First-principles data

Y2Ni3PdP4 (P-4m2, tetragonal) was studied in r²SCAN, where its compression modulus equals 150 GPa. monoclinic SrNb2O6 was studied in r²SCAN, where its compression modulus equals 119 GPa.